Formula & Symmetry & System & Theory & Remark & Result \\
\hline
α-Al$_2$O$_3$ & - & interstitial Ir atom, charge 0, spin 1/2, about C1 symmetry, nucleus: Al with 5 O at 1.80 to 2.02 Å, 2.4 Å from the atom with the most spin & DD-PBE0 on HSE06 geometries & this charge is never the stable one & net spin on the atom (in its Voronoi cell) -0.010 electrons \\
gas-phase ligand exchange between SnCl$_2$ and SiH$_2$I$_2$ to form SnClI and SiH$_2$ClI & - & - & r2SCAN-D4//ωB97X-D3(BJ) & not checked against measurements & reaction enthalpy at 298 K -27.4 kJ/mol \\
monoclinic HfO$_2$ & P2$_1$/c & interstitial Li atom neighboring N replacing O, charge -1, spin 1/2, on the O site with 4 Hf at a mean 2.20 Å, about C1 symmetry, nucleus: O with 1 Li at 2.03 Å and 4 Hf at 2.14 to 2.30 Å, 3.93 Å from the atom with the most spin & HSE06 & this charge is never the stable one & isotropic ¹⁷O hyperfine coupling a -7.14 MHz; axial ¹⁷O hyperfine coupling b (A∥ = a + 2b) -3.90 MHz; quadrupole coupling eQVzz/h of ¹⁷O 1.05 MHz; field-gradient asymmetry η 0.50; net spin on the atom (in its Voronoi cell) 0.031 electrons; net s spin on the atom (in its PAW sphere) 0.001 electrons \\
β-Ga2O3 & C2/m & Li on Ga's site, charge +1, spin 3/2, on the Ga site with 4 O at a mean 1.84 Å, about Cs symmetry, nucleus: Ga with 4 O at 1.82 to 1.89 Å, 3.54 Å from the atom with the most spin, mean of 2 alike & PBEsol on HSE06 geometries & the ground state is unsure; the sign means little, as η is near 1 & quadrupole coupling eQVzz/h of ⁶⁹Ga -20.3 MHz \\
H$_2$O$_2$* → OOH* + H* on EtCp-precovered Ir(111) (1.9 EtCp/nm²) & - & A = 1.61 nm² & r2SCAN+rVV10//rev-vdW-DF2 & the same calculation in rev-vdW-DF2 missed its lab check on clean surfaces' barriers; any barrier to entering the layer is left out & energy of the transition state relative to the gas-phase reactant -0.48 eV \\
Mo & Im$\bar{3}$m & interstitial-substitutional N-P pair (P on the Mo site), 108-atom host supercell & r2SCAN & not checked against measurements; the interaction reaches far, so further shells and periodic images may matter; only an order of magnitude, with no vibrational entropy & log10 of the equilibrium pairing constant (the pairs' concentration over the product of the lone atoms', all per host atom, in dilute solution at 100 °C) 9.8; log10 of the equilibrium pairing constant (the pairs' concentration over the product of the lone atoms', all per host atom, in dilute solution at 400 °C) 5.6 \\
alpha-quartz GeO2 & P3121 & Al on Ge's site next to Si on Ge's site, charge -1, C1 symmetry, local vibrational mode: the 9th highest of 11, in a phonon gap & r2SCAN & its lab check passed, but had no case like this & harmonic wavenumber 393 cm-1; harmonic wavenumber (³⁰Si in place of ²⁸Si at the defect's Si) 391 cm-1 \\
clean Cu(100) & - & band of the Cu-O stretch of O bonded to Cu and Mo (one mode per cell) at the reacting site after the step MoO2Cl2 → MoO2Cl* + Cl*, simulation cell of 1.0 nm² & r2SCAN+rVV10 & such values missed their lab check in r2SCAN+rVV10; the product may have lower forms & harmonic wavenumber 324 cm-1 \\
polar orthorhombic (Pca21) ZrO2 with Y on 3.12% of the cation sites and H on 1.56% of the anion sites & - & stress-free, one quasi-random Zr31YO63H cell, single domain, axis 1 the long one and 3 along the polarization as counted from fluorite & r2SCAN+rVV10 & not checked against measurements & piezoelectric constant d33 -2.6 pm/V; piezoelectric constant d31 -2.2 pm/V; piezoelectric constant d32 -3.2 pm/V; piezoelectric constant d15 -2.7 pm/V; piezoelectric constant d24 8.2 pm/V; piezoelectric constant d33,f of a clamped film (along c) -4.34 pm/V \\
(Sc + Mo)-doped rutile TiO$_2$ (16-f.u. cell, Ti sites substituted with 2 Sc and 1 Mo) & - & lowest-energy configuration found, zero stress, space group Fmm2 & r2SCAN+rVV10 & not checked against measurements; the rutile cell can't hold a distortion that may lower it; functionals give different space groups & largest displacement of O from its ideal site 0.14 Å \\
amorphous indium zinc oxide with an atomic In:Zn ratio of 2:1 & - & O atom (bonded to 4 In; 3.61 Å from the defect) at an O vacancy (charge +2; the missing O was bonded to 3 In and 1 Zn; nearest metals In at 2.3 Å, In at 2.5 Å, In at 2.6 Å, In at 2.8 Å and Zn at 2.9 Å) & HSE06 on r2SCAN geometries & such values missed their lab check; a learned potential made the glass; includes a lasting rearrangement of the glass & quadrupole coupling C_Q of ¹⁷O 2.21 MHz \\
α-cristobalite SiO$_2$(101) surface with 4.9 single silanol groups per nm² & - & adsorbed product of the step O-ZnMe* + O3 → O-Zn(OOOMe)* (earlier: ZnMe2 binds at O-H and loses Me as CH4), adsorbate coverage of 0.61 per nm² & r2SCAN on r2SCAN+rVV10 geometries & the product may have lower forms & shift of the vacuum level by the adsorbate (relative to the adsorbate-free surface) -0.20 eV \\
MoP & P$\bar{6}$m2 & bismuth impurity atoms dissolved, chemical potentials bounded by the elemental phases or spontaneous vacancy formation, competing compounds not considered & optB86b-vdW on r2SCAN geometries & the same calculation in r2SCAN missed its lab check & equilibrium activation energy of diffusion by P vacancies, from its most stable site (Mo-rich) 4.11 eV; equilibrium activation energy of diffusion by P vacancies, from its most stable site (P-rich) 5.58 eV \\
SiO$_2$ on Si$_{0.5}$Ge$_{0.5}$(001) pseudomorphic to Si & - & Si dangling bond (backed by two Si and one Ge, a centre of the Pb family) near the interface, 0.9 Å into the Si0.5Ge0.5 from interface 1, total charge 0, reaction: Si• + HF → Si-F + H & r2SCAN & one path at one site in one model; the released atom ends up bonded, not free; an end point may not be fully relaxed; more than one step, with one saddle converged; the path dips below its end; not checked against measurements & reverse barrier 1.38 eV \\
an O vacancy with added SH near the interface of amorphous SiO2 on amorphous InGaZnO4 & - & 0.8 Å into the amorphous InGaZnO4 from interface 1 & r2SCAN & one site in one model; a lower structure may be missing; the passivant doesn't stay bonded at the defect; includes a wider rearrangement of the stack; an unsure charge correction; not checked against measurements & binding energy (positive if bound) relative to a free SH radical (Fermi level at the VBM of amorphous InGaZnO4) 6.23 eV; binding energy (positive if bound) relative to a free SH radical (Fermi level at mid-gap of amorphous InGaZnO4) 3.48 eV \\
rearranged form of amorphous Si3N4 with NH2 and NH & - & one impact of a neutral 35 eV Ar atom, incident along the normal, aimed at a point 0.1 Å from the highest Si atom, on a line that passes 0.60 Å from H 0.7 Å above the top and 0.66 Å from N at the top, slab at 0 K, depths below the host's highest atom, negative above it & r2SCAN molecular dynamics & the total energy wasn't well conserved; one trajectory, not a mean; a learned potential made the glass & kinetic energy of the slab (at 30.4 fs) 18.90 eV; kinetic energy of the slab (at 40.7 fs) 12.16 eV; kinetic energy of the slab (at 63.2 fs) 9.46 eV; kinetic energy of the slab (at 101.8 fs) 11.05 eV; kinetic energy of the slab (at 171.1 fs) 12.80 eV; kinetic energy of the slab (at 200.7 fs) 11.36 eV \\